Q: What does transition-state theory on r²SCAN+rVV10 give for the reaction W(CO)6 → W(CO)5* + CO* on bare tungsten(110) (1.13 nm² periodic slab, gas held at 10 Pa) (remark: this method missed its lab check on sticking probabilities; a lower path may exist; other bonds change too)?
A: The log10 of the reverse rate constant in s⁻¹ (250 °C) is 5.2 and the log10 of the reaction probability per collision (250 °C) is 0.0.

Task: estimate the transition-state theory on optB88-vdW//r²SCAN+rVV10 result for the reaction MoCl5 → MoCl5* (between the inhibitors) at a full inhibitor layer of acetylacetone (enol) (bound by Hacac → C5H7O2* + ½ H2; 2.7 per nm²) on bare Co(0001) (1.47 nm² cell, gas at 10 Pa) (remark: not checked against measurements; each molecule is taken to wait as the bound ion; from a constrained structure, not a true saddle; other bonds change too; the inhibitors move aside, over an unknown barrier; the top may be a constrained point on the way into the layer; with estimated vibrations).
Answer: log10 of the reverse rate constant in s⁻¹ (400 °C) -0.8